r2SCAN meta-GGA predicts that Ca₄GaSn intermetallic (C2/c) has an average interband ε₂ between 800 and 2500 nm of 20.
r2SCAN+rVV10 predicts that Y₈SbP₃Te₄ (R3̄m) has an average interband ε₂ between 800 and 2500 nm of 6.0.
r2SCAN meta-GGA predicts that Sc2Ru3Si5 (Ibam) has an average interband ε₂ between 800 and 2500 nm of 21.
r2SCAN meta-GGA predicts that the iridium tin germanide Ir₃Sn₂Ge₂ (C2/m) has an average interband ε₂ between 800 and 2500 nm of 33.